Task: estimate the r²SCAN result for an H atom (neighbours Ga at 1.76 Å (which has 4 O), In at 1.84 Å (5 O); nearest O at 2.30 and 2.33 Å) at an O vacancy with one H 3.4 Å away (charge 0; as H on metal; the missing O was bonded to 2 In and 2 Ga; the metals nearest to the vacant site are Ga at 1.9 Å, In at 2.0 Å, Zn at 2.2 Å, Ga at 2.9 Å and Zn at 3.7 Å) in amorphous In-Ga-Zn-O (In:Ga:Zn = 3:2:1) (remark: not checked against measurements; a learned potential made the glass; this form is never the stable one in HSE06).
Answer: ¹H isotropic hyperfine coupling constant 29.2 MHz, ¹H hyperfine interaction along the principal axis of weakest coupling 27.5 MHz, intermediate-magnitude principal value of the ¹H hyperfine tensor 28.2 MHz and largest-magnitude eigenvalue of the ¹H hyperfine matrix 32.0 MHz

Task: estimate the rev-vdW-DF2 result for O diffusion along the coincidence interface of Mo(110) with two sheets of graphene (matched at 16:22 surface cells, rotated by 6.2°, graphene strained by -0.1% and -2.6%) (remark: the same calculation in r2SCAN missed its lab check; an idealized interface; the path in the bulk is nearly flat, and its top is unsure).
Answer: activation energy in the easiest direction minus the bulk value 1.65 eV and activation energy of the triple product sδD_gb minus that of bulk diffusion (easiest direction) -1.27 eV